transition-state theory on optB88-vdW//r²SCAN+rVV10 run on pristine (100) surface of TiN, reaction Ru(EtCp)(dmpd) → Ru(dmpd)* + EtCp* (Ru(EtCp)(dmpd) = (2,4-dimethylpentadienyl)(ethylcyclopentadienyl)ruthenium) at a full inhibitor layer of ethanol (bound by EtOH → C2H5O* + ½ H2; 6.7 per nm²), less one molecule per cell,, 1.78 nm² cell, gas at 10 Pa (remark: not checked against measurements; a surface atom is drawn up, over an unknown barrier; from a constrained structure, not a true saddle; its electronic state is in doubt; with estimated vibrations) finished: Arrhenius activation energy at 250 °C, relative to the adsorbed state = 4.29 eV, lg(k/s⁻¹) for the reaction starting from the adsorbed state, 250 °C = -27.4, log10 of the reaction probability at 250 °C = -38.6
transition-state theory on optB88-vdW//r²SCAN+rVV10 run on amorphous SiO2 with 4.1 OH per nm², reaction O-H* + HfCl4 → O-HfCl3* + HCl at a full inhibitor layer of trimethoxy(propyl)silane (bound by Si(nPr)(OMe)3 + H* → SiC5H13O2* + CH4O; 2.8 per nm²), less one molecule per cell,, 1.45 nm² cell, gas at 10 Pa (remark: not checked against measurements; an unconfirmed saddle; one patch of a glass that a learned potential made; the slab has a lower form; with estimated vibrations) finished: Arrhenius activation energy at 250 °C, relative to the adsorbed state = 0.42 eV, lg(k/s⁻¹) for the reaction starting from the adsorbed state, 250 °C = 9.0, log10 of the rate constant of the reverse reaction in s⁻¹ at 250 °C = 9.7, log10 of the reaction probability at 250 °C = 0.0